amorphous InGaZnO4 cooled from the melt at 3 K/ps, O atom (bonded to 1 In and 2 Ga; 3.72 Å from the defect) at interstitial H (charge -1; as a hydroxyl; nearest metals In at 2.5 Å, Zn at 2.6 Å, In at 2.6 Å, Ga at 2.8 Å and Zn at 2.8 Å); r²SCAN (remark: such values missed their lab check; a learned potential made the glass; it may ionize in a larger cell; metals trap two of the electrons, and in HSE06 such forms are almost never as stable as charge +1); C_Q(¹⁷O) 4.27 MHz; electric field gradient asymmetry parameter 0.56
Al(C2H5)Cl(a) → AlCl(a) + C2H5(a) at the Al-terminated RuAl(100) surface; harmonic transition-state theory on r²SCAN+rVV10//rev-vdW-DF2 (remark: the same calculation in rev-vdW-DF2 missed its lab check on barriers); log10 of the forward rate constant in s⁻¹ at 200 °C 2.7; log10 of the forward rate constant in s⁻¹ at 300 °C 4.4; log10 of the forward rate constant in s⁻¹ at 400 °C 5.7; log10 of the reverse rate constant in s⁻¹ at 300 °C, per site at unit coverages 9.6
vitreous GeS2, reaction Ge-S + H2O → Ge-OH + H-S of one molecule with one Ge-S bond, local geometry of one site picked for low-energy transition and final states: 2.14 Å bond from the attacked Ge (3 S ligands) to the leaving S (bound to 2 Ge, 100° apart); PBE0-D3(BJ) on r²SCAN+rVV10 geometries (remark: barely checked against measurements; a learned potential made the glass; probably about 0.2 eV too low, to judge by coupled cluster on molecules; the attacked bond doesn't fully break); E(TS) − E(free molecule) − E(empty glass) -0.06 eV; transition-state energy above the molecule's lowest state beside the bond 1.35 eV
amorphous Ga-Zn-O with Ga:Zn = 2:1, Zn atom (bonded to 4 O; to 5 O without the defect; 3.20 Å from the defect) at interstitial H (charge -1; as H on metal; nearest metals Ga at 1.6 Å, Ga at 1.9 Å, Ga at 2.6 Å, Zn at 2.7 Å and Zn at 3.2 Å); r²SCAN (remark: not checked against measurements; a learned potential made the glass; usually not the lowest form at this charge; without the cell's charged background, about 0.2 eV higher per unit of positive charge; with the core hole its sign may differ); Zn 1s BE shift (initial state only) vs. mean Zn BE of the defect-free film 0.17 eV; initial-state contribution to the Zn 1s binding energy shift, referenced to the same atom with no defect present 0.34 eV
pristine Mo(110), surface Mo atom (bonded to H and 10 Mo, and to Si of the adsorbate; level with the adsorbate-free surface's top heavy atom) beside the adsorbed product of the step SiHMe3 → SiMe3* + H*, 0.89 nm⁻² coverage; RPBE ΔSCF on r²SCAN+rVV10 geometries (remark: its lab check passed, but had no case like this; the product may have lower forms); Fermi-referenced Mo 3d5/2 XPS binding energy calibrated to a single measured peak 227.70 eV; Mo 3d5/2 binding energy shift relative to the substrate peak -0.20 eV
a free-standing (100) film of 6 cation layers cut from tetragonal (P42/nmc) HfO2, indexed on a 3.6 × 3.6 × 5.2 Å cell, bare; r²SCAN+rVV10 (remark: not checked against measurements; the film left that phase as it relaxed, and what it became depends on the search); slab energy in excess of the bulk crystal divided by the total area of both surfaces 1.599 J m⁻²; E − E(bulk monoclinic P21/c) 739.6 meV per cation; magnitude of the vacuum-level offset between the two faces 0.00 eV
monoclinic β-Ga2O3 (C2/m) with 4.17% of the Ga atoms replaced by Ge (1.6×10²¹ cm⁻³), dopants: neutral and periodic, site neighbors: 4 O, lattice: undoped r2SCAN, site symmetry: m, SOC: off; LAK on r²SCAN geometries (remark: the same calculation in HSE06 missed its lab check; another form is close in energy, and other methods may prefer it); calculated doping-induced band gap change between the host-like band edges -0.112 eV
Mo(OH)Cl4(a) → MoCl4(a) + OH(a) at the Si-terminated Mo3Si(110) surface; rev-vdW-DF2 (remark: this method puts whole depositions too far uphill); reaction energy with each species adsorbed separately -0.16 eV
F_O in amorphous In-Ga-Zn-O (In:Ga:Zn = 4:2:3), averaged over sites; HSE06 (remark: a learned potential made the glass; not checked against measurements; some of its traps are shallow in r2SCAN, and may ionise in a larger cell); (+/-) CTL below the CBM -0.77 eV
W [Im-3m], constant hydrostatic P = 8 GPa, tension ∥ [111], other σij relaxed, σ and ε referenced to the state under P alone; r²SCAN; volume change at 1% tensile strain 0.4 %; volume change at 2.5% tensile strain 1.0 %; volume change at 5% tensile strain 1.9 %; volume change at 7.5% tensile strain 2.9 %; volume change at 10% tensile strain 3.9 %; volume change at 12.5% tensile strain 4.9 %
reaction dmbd* → CH3C(CH2)C(CH2)CH2* + H* on Ru(10-15), dmbd: 2,3-dimethylbutadiene; optB88-vdW//rev-vdW-DF2 (remark: not checked against measurements); reaction energy with each species adsorbed separately -0.10 eV
Σ9 (552)/(-1-12)[1-10] asymmetric tilt grain boundary in bcc Fe; r²SCAN (remark: r2SCAN probably overstates its magnetism); largest interstitial site radius, taken to the nearest atomic centre rather than the atom's surface 1.84 Å
reaction NiCl* → Ni* + Cl* on Al/Ni-terminated NiAl(110) precovered with 6.4 CH per nm², 0.94 nm² surface supercell; r²SCAN+rVV10//rev-vdW-DF2 (remark: the same calculation in rev-vdW-DF2 missed its lab check on clean surfaces' barriers; the layer rearranges into a lower form than its reference; the surface itself rearranges; the layer has a lower arrangement that the search missed; counts from the reactant's rearranged layer); transition-state energy relative to the separately adsorbed products 0.37 eV
cobalt (0001) with 100% of its fcc hollows filled by adsorbed H, reaction BuSH → SH* + C4H9* (BuSH = butanethiol), 0.84 nm² surface unit cell; optB88-vdW//r²SCAN+rVV10 (remark: not checked against measurements); ΔE_rxn (separated reactants → adsorbed products) 1.00 eV
the reaction CHNH* → CH* + NH* on Ni/Si-terminated NiSi(111); rev-vdW-DF2; length of the breaking C-N bond in the transition state 2.16 Å; modulus of the imaginary harmonic frequency of the transition structure on a rigid slab 430 cm^-1; net Bader charge of the adsorbate at the transition state -2.18 e; zero-point energy correction to the forward activation energy -0.10 eV
Ni3 Si1 [Pm-3m], N interstitial (N_i); r²SCAN + defect scattering theory (remark: not checked against measurements; may not be converged with the cell's size); residual resistivity per atomic percent in the dilute limit 44.9 μΩ cm per at.%